First-principles data

Task: estimate the r2SCAN+rVV10 result for Bi2 Y6 Zn1 (space group P-62m, no. 189).
Answer: Fermi-level density of states g(EF) in the presence of SOC 0.40 per eV per atom

Task: estimate the DFT-r2SCAN result for Au1 Bi1 Zr6 (space group Pm-3, no. 200).
Answer: Fermi-level density of states g(EF) in the presence of SOC 0.63 per eV per atom

Q: What does DFT-r2SCAN give for TaRhIrPt (space group Pmmm)?
A: The Fermi-level density of states g(EF) in the presence of SOC is 0.62 per eV per atom and the binding energy per atom relative to free atoms (SOC included) is 6.79 eV/atom.

Task: estimate the DFT-r2SCAN result for Au1 Ir1 Sc2 (space group P4/mmm, no. 123).
Answer: Fermi-level density of states g(EF) in the presence of SOC 0.43 per eV per atom

Task: estimate the DFT-r2SCAN result for In1 Pd2 Pt1 (space group Pmmn, no. 59).
Answer: Fermi-level density of states g(EF) in the presence of SOC 0.43 per eV per atom

Q: What does DFT-r2SCAN give for Ag2 Au3 Ge1 (space group P21/m, no. 11)?
A: The Fermi-level density of states g(EF) in the presence of SOC is 0.24 per eV per atom.

Q: What does DFT-r2SCAN give for Co9 Nb2 W1 (space group P4/mmm, no. 123)?
A: The Fermi-level density of states g(EF) in the presence of SOC is 0.46 per eV per atom and the binding energy per atom relative to free atoms (SOC included) is 5.12 eV/atom.

Q: What does r2SCAN+rVV10 give for Br4 Pu1 Rb2 (space group C2/m, no. 12)?
A: The Fermi-level density of states g(EF) in the presence of SOC is 0.11 per eV per atom.

Task: estimate the DFT-r2SCAN result for Au1 Hf5 Rh6 (space group Immm, no. 71).
Answer: Fermi-level density of states g(EF) in the presence of SOC 0.48 per eV per atom

Task: estimate the DFT-r2SCAN result for Pt1 Rh1 Y2 (space group Fm-3m, no. 225).
Answer: Fermi-level density of states g(EF) in the presence of SOC 0.46 per eV per atom and binding energy per atom relative to free atoms (SOC included) 5.69 eV/atom

Q: What does DFT-r2SCAN give for Hf1 Mg3 Pt4 (space group Pmma, no. 51)?
A: The Fermi-level density of states g(EF) in the presence of SOC is 0.24 per eV per atom and the binding energy per atom relative to free atoms (SOC included) is 4.94 eV/atom.

Task: estimate the DFT-r2SCAN result for LaIrIn4 (space group Pmma).
Answer: Fermi-level density of states g(EF) in the presence of SOC 0.29 per eV per atom

Task: estimate the DFT-r2SCAN result for Ca1 Pt4 Sn2 (space group P42/mnm, no. 136).
Answer: Fermi-level density of states g(EF) in the presence of SOC 0.36 per eV per atom

Task: estimate the DFT-r2SCAN result for Ta2WCo9 (space group P4/mmm).
Answer: Fermi-level density of states g(EF) in the presence of SOC 0.47 per eV per atom and binding energy per atom relative to free atoms (SOC included) 5.37 eV/atom

Task: estimate the DFT-r2SCAN result for Tl-2201 (Tl2Ba2CuO6) (space group I4/mmm, no. 139).
Answer: Fermi-level density of states g(EF) in the presence of SOC 0.06 per eV per atom

Task: estimate the r2SCAN+rVV10 result for LaTh4Se5 (space group C2/m).
Answer: Fermi-level density of states g(EF) in the presence of SOC 0.65 per eV per atom